Calculated properties

Calculations on chalcopyrite ZnGeSb2 (I-42d) with r2SCAN yield a bulk modulus of 53 GPa.

With r2SCAN, we obtain for double perovskite Ba₂ScNbO₆ (2 1 1) a surface energy of 1.4 J/m².

With r2SCAN+rVV10, we obtain for HgP (R-3m) a bulk modulus of 34 GPa.

Calculations on magnesium zinc telluride (Mg₂ZnTe₃) (Cc, No. 9) with Boltzmann equation in the hybrid HSE06 yield a ratio of the best direction's lattice thermal conductivity to the worst's at 300 K by the Boltzmann equation in HSE06 of 1.12, a lattice thermal conductivity in its worst direction at 300 K by the Boltzmann equation in HSE06 of 10.19 W/(m K), a mean width of the phonons, as a share of their frequency, in HSE06 at 300 K of 0.9 % and a mean lattice thermal conductivity at 300 K by the Boltzmann equation in HSE06 of 10.67 W/(m K).

Calculations on ZnSnSbP (Cc, No. 9) with r2SCAN yield a net moment of 0.0 μB per atom.

With HSE06, we obtain for sodium magnesium tin sulfide (Na₂MgSnS₄) (I4̄, No. 82) a calculated least direct gap of 3.49 eV.

Calculations on zinc-blende BeSe with r2SCAN, from the elastic constants yield a longitudinal sound speed of a polycrystal of 6.05 km/s, a shear sound speed of a polycrystal of 3.66 km/s and a Debye temperature from the elastic constants of 464 K.

In the lab, PtGeSe (Pca21) shows a density of 10.57 g/cm³ (X-ray density). Calculations on PtGeSe (Pca21) with r2SCAN+rVV10 yield a density of 10.43 g/cm³, an energy above competing phases of -199 meV/atom and a cohesive energy of 4.90 eV/atom.

With r2SCAN+U, we obtain for CaFeSi₄O₁₀ (P4/ncc, No. 130) a free path beyond which half of the heat is carried at 300 K by the Boltzmann equation in r2SCAN+U of 1.7 nm and a share of the heat-carrying phonons' scattering that is by four-phonon collisions at 300 K by the Boltzmann equation in r2SCAN+U of 27.2 %.

Calculations on intermetallic CaZn₁₁ (2 1 0) (I4₁/amd, No. 141) with r2SCAN yield a surface energy of 1.1 J/m².

Calculations on rubidium sodium chromium oxide (RbNa₂CrO₄) (I4̄2m, No. 121) with r2SCAN+U (remark: without LO-TO splitting) yield a top optical phonon of 825 cm⁻¹.

With HSE06, we obtain for barium zirconium oxide (Ba₄ZrO₆) (R3̄c, No. 167) a calculated band gap of 4.6 eV.

Calculations on double perovskite Sr₂LaBiO₆ with r2SCAN+rVV10 yield a shear modulus of 54 GPa and a Young's modulus of 141 GPa.

Calculations on ytterbium palladium germanide (Yb₃Pd₄Ge₄) (Immm, No. 71) with r2SCAN yield a density of 10.07 g/cm³, an energy above competing phases of 7 meV/atom, a cohesive energy of 4.30 eV/atom and a states at Fermi level of 1.06 per eV per atom.

With r2SCAN+rVV10, we obtain for magnesium zinc phosphide (MgZn₂P₂) (P3̄m1, No. 164) an energy of formation of -0.5 eV per atom.

Calculations on γ-FeSi₂ with r2SCAN yield a largest atomic moment of 0.93 μB, a magnetisation of 0.00 T, a size of the spin polarisation at Fermi level of 0.00 % and a lead of parallel spins over the best other order of -14 meV per magnetic atom.